Calculated properties

formula	space group	case	method	remark	result
LaPd₅Al₂	I4/mmm	(100) surface plane, 10.4 Å thin film	DFT-r2SCAN	-	mean NN distance 2.619 angstrom; slab thickness between the outermost nuclei 8.667 angstrom; minimum distance between any two atoms 2.466 angstrom
NbW4	C2/m	(100) surface, 19.4 Å film	DFT-r2SCAN	-	mean NN distance 2.685 angstrom; slab thickness between the outermost nuclei 17.92 angstrom; minimum distance between any two atoms 2.583 angstrom
TaNbC	P3m1	(112̄0) surface plane, 4.7 Å thin film	DFT-r2SCAN	-	mean NN distance 2.098 angstrom; slab thickness between the outermost nuclei 2.974 angstrom; minimum distance between any two atoms 2.065 angstrom
Fr2WOCl5	I4mm	(100) surface, 14.3 Å film	DFT-r2SCAN	-	mean NN distance 2.514 angstrom; slab thickness between the outermost nuclei 14.03 angstrom; minimum distance between any two atoms 1.703 angstrom
LaPdSn	Pnma	(001) surface plane, 15.8 Å thin film	DFT-r2SCAN	-	mean NN distance 2.831 angstrom; slab thickness between the outermost nuclei 14.53 angstrom; minimum distance between any two atoms 2.672 angstrom
Hf₂Ge	I4/mcm	(101) surface plane, 6.1 Å thin film	DFT-r2SCAN	-	mean NN distance 2.738 angstrom; slab thickness between the outermost nuclei 4.545 angstrom; minimum distance between any two atoms 2.691 angstrom
molybdenum ditelluride	P6₃mc	two-dimensional (2D) nanosheet, 2 layers thick	r2SCAN+rVV10	-	mean NN distance 2.720 angstrom; distance between the outermost atomic planes 10.86 angstrom; average interlayer spacing 7.269 angstrom
B19 MoRh	-	(100) surface plane, 13.1 Å thin film	DFT-PBEsol	-	mean NN distance 2.604 angstrom; slab thickness between the outermost nuclei 10.92 angstrom; minimum distance between any two atoms 2.565 angstrom
Ca₂AuN	Cmcm	(110) surface plane, 10.3 Å thin film	DFT-r2SCAN	-	mean NN distance 2.446 angstrom; slab thickness between the outermost nuclei 8.966 angstrom; minimum distance between any two atoms 2.195 angstrom
Sr₃Cr₂O₈	C2	(100) surface plane, 12.9 Å thin film	DFT-r2SCAN	-	mean NN distance 1.875 angstrom; slab thickness between the outermost nuclei 13.31 angstrom; minimum distance between any two atoms 1.629 angstrom
Sc₆SiSe₅	C2/m	(010) surface plane, 17.2 Å thin film	DFT-r2SCAN	-	mean NN distance 2.638 angstrom; slab thickness between the outermost nuclei 15.71 angstrom; minimum distance between any two atoms 2.511 angstrom
CoAuIn₃	P3m1	(112̄0) surface plane, 4.5 Å thin film	DFT-r2SCAN	-	mean NN distance 2.686 angstrom; slab thickness between the outermost nuclei 2.845 angstrom; minimum distance between any two atoms 2.623 angstrom
TiRh₂	Pnma	(001) surface plane, 15.6 Å thin film	DFT-r2SCAN	-	mean NN distance 2.509 angstrom; slab thickness between the outermost nuclei 14.18 angstrom; minimum distance between any two atoms 2.356 angstrom
ZnGaAsS	R3m	(112̄0) surface plane, 5.9 Å thin film	DFT-HSE06	-	mean NN distance 2.342 angstrom; slab thickness between the outermost nuclei 4.517 angstrom; minimum distance between any two atoms 2.270 angstrom
Sc₃As₂S	P3̄m1	(101̄0) surface plane, 9.8 Å thin film	DFT-r2SCAN	-	mean NN distance 2.584 angstrom; slab thickness between the outermost nuclei 8.908 angstrom; minimum distance between any two atoms 2.496 angstrom
dicopper tin trisulfide	Imm2	(010) surface plane, 17.1 Å thin film	DFT-r2SCAN	-	mean NN distance 2.289 angstrom; slab thickness between the outermost nuclei 15.65 angstrom; minimum distance between any two atoms 2.227 angstrom
MoNiAs	P6̄2m	(101̄0) surface plane, 5.2 Å thin film	DFT-r2SCAN	-	mean NN distance 2.380 angstrom; slab thickness between the outermost nuclei 3.983 angstrom; minimum distance between any two atoms 2.263 angstrom
ScZr₈	I4/mmm	(001) surface plane, 4.4 Å thin film	DFT-r2SCAN	-	mean NN distance 3.001 angstrom; slab thickness between the outermost nuclei 2.392 angstrom; minimum distance between any two atoms 2.968 angstrom
hafnium digermanide	Cmcm	(100) surface plane, 5.7 Å thin film	DFT-r2SCAN	-	mean NN distance 2.643 angstrom; minimum distance between any two atoms 2.434 angstrom
RbMnSe₂	I4̄m2	(100) surface plane, 7.9 Å thin film	DFT-PBEsol	-	mean NN distance 2.634 angstrom; slab thickness between the outermost nuclei 7.187 angstrom; minimum distance between any two atoms 2.266 angstrom
MnCo₅	P4/mmm	(101) surface plane, 7.1 Å thin film	DFT-PBEsol	doubtful	mean NN distance 2.368 angstrom; slab thickness between the outermost nuclei 6.165 angstrom; minimum distance between any two atoms 2.319 angstrom
LiYbPb	-	film with its surfaces parallel to the (112̄0) planes, ≈10 Å thick, Li → Na substitution at the outermost Li sites	DFT-PBEsol	-	mean NN distance 2.938 angstrom; distance between the outermost atomic planes 9.283 angstrom; separation between a replacement atom and the closest atom in the rest of the thin film 3.019 angstrom
SrCa₃Rh	P1̄	(001) surface plane, 14.1 Å thin film	DFT-r2SCAN	-	mean NN distance 2.799 angstrom; slab thickness between the outermost nuclei 13.59 angstrom; minimum distance between any two atoms 2.629 angstrom
VAgAl₂	P4/mmm	(110) surface plane, 7.8 Å thin film	DFT-r2SCAN	-	mean NN distance 2.676 angstrom; slab thickness between the outermost nuclei 6.053 angstrom; minimum distance between any two atoms 2.572 angstrom
SrCaGa₂	Amm2	(010) surface plane, 4.1 Å thin film	DFT-PBEsol	-	mean NN distance 2.800 angstrom; slab thickness between the outermost nuclei 2.905 angstrom; minimum distance between any two atoms 2.546 angstrom
V₄ZnC₂S	P6̄m2	(112̄0) surface plane, 6.0 Å thin film	DFT-r2SCAN	-	mean NN distance 2.066 angstrom; slab thickness between the outermost nuclei 5.703 angstrom; minimum distance between any two atoms 1.908 angstrom
BeZnSe₂	Pmn2₁	(110) surface plane, 10.2 Å thin film	DFT-HSE06	-	mean NN distance 2.227 angstrom; slab thickness between the outermost nuclei 9.339 angstrom; minimum distance between any two atoms 2.029 angstrom
Pt₆Ga₈Ge	R3̄	(101̄1) surface plane, 11.8 Å thin film	DFT-r2SCAN	-	mean NN distance 2.478 angstrom; slab thickness between the outermost nuclei 11.17 angstrom; minimum distance between any two atoms 2.455 angstrom
Ru₂Rh₂NiAl₅	P4mm	(110) surface plane, 8.4 Å thin film	DFT-r2SCAN	-	mean NN distance 2.507 angstrom; slab thickness between the outermost nuclei 6.362 angstrom; minimum distance between any two atoms 2.382 angstrom
SnGeSe₃	P2₁/c	two-dimensional (2D) nanosheet, 1 ML	r2SCAN+rVV10	-	mean NN distance 2.425 angstrom; distance between the outermost atomic planes 7.651 angstrom; cell length a 7.137 angstrom; b-axis length 10.98 angstrom
La₂Pt₆Zn	-	film with its surfaces parallel to the (0001) planes, ca. 12 Å thick, in the ordered crystal's own setting, outermost Pt sites occupied by Ni	DFT-PBEsol	-	mean NN distance 2.575 angstrom; distance between the outermost atomic planes 9.233 angstrom; separation between a replacement atom and the closest atom in the rest of the thin film 2.402 angstrom
Mn₂Au₃Al	P4mm	(110) surface plane, 9.5 Å thin film	DFT-r2SCAN	-	mean NN distance 2.683 angstrom